Na2CeN2 (P-3m1) / DFT (r2SCAN) / ΔHf -0.79 eV atom⁻¹